Simulation summary

formula & system & theory & remark & energy of the highest occupied state referenced to the atom-side vacuum level [eV] & energy of the lowest unoccupied state referenced to the atom-side vacuum level [eV] \\
\hline
single Y atom on freestanding pristine monolayer GaS & where it lands, in a periodic sheet of 64 atoms & HSE06+rVV10 on r²SCAN+rVV10 geometries & - & -4.24 & -3.20 \\
one Sc atom on free-standing monolayer 1H-MoSe2 with one Se vacancy in the upper face & where it lands from above, in a periodic sheet of 80 atoms & HSE06+rVV10 on r²SCAN+rVV10 geometries & - & -5.20 & -4.10 \\
one hafnium atom on an unsupported, defect-free monolayer of 1T-PtSe$_2$ & where it lands, in a periodic sheet of 48 atoms & HSE06+rVV10 on r²SCAN+rVV10 geometries & - & -5.76 & -4.38 \\
free-standing monolayer 1H-MoS$_2$ with one Re_Mo substitutional defect and one adsorbed Ni atom & where it lands, in a periodic sheet of 81 atoms & HSE06+rVV10 on r²SCAN+rVV10 geometries & the spin state depends on the k-mesh & -4.58 & -4.14 \\
one Cu atom on free-standing monolayer 1H-WS2 with a vacancy of one W and three of its S neighbours (cut from the upper face) & where it lands from above, in a periodic sheet of 77 atoms & r²SCAN+rVV10 & - & -5.65 & -5.34 \\
one gold atom on an unsupported 1H-WSe$_2$ monolayer with a pair of selenium vacancies stacked directly above one another in the two faces & where it lands, in a periodic sheet of 79 atoms & HSE06+rVV10 on r²SCAN+rVV10 geometries & - & -4.72 & -3.84 \\
Pt single atom + V_S(top) + V_S(bottom), nearest pair, in free-standing 1T-ZrS$_2$ monolayer & where it lands, in a periodic sheet of 46 atoms & r²SCAN+rVV10 & - & -5.16 & -5.04 \\
one nickel atom on an unsupported, defect-free monolayer of 1T-HfS$_2$ & where it lands, in a periodic sheet of 48 atoms & r²SCAN+rVV10 & - & -6.09 & -4.99 \\